Task: estimate the mBEEF result for a neutral Sc vacancy (site 2 of 4) in YScN2 (space group R3m) (48-atom cell, from the pure elements) (remark: doubtful: it includes the strain energy of another functional's geometry).
Answer: formation energy E_f 9.8 eV

Q: What does HSE06 give for Hg6SeSTe4 (space group No. 8)?
A: The ΔE_mix vs. Cm Hg3SeTe2 and Cm Hg3STe2 is 0.897 meV/atom.

Task: estimate the LDA result for PdSn (space group No. 194) (remark: doubtful: it includes the strain energy of another functional's geometry).
Answer: formation energy per atom -0.5 eV per atom

Task: estimate the HISS+SOC result for a TaNb2Mo3(010) slab (space group No. 65) (9.2-Å-thick slab).
Answer: WF 4.8 eV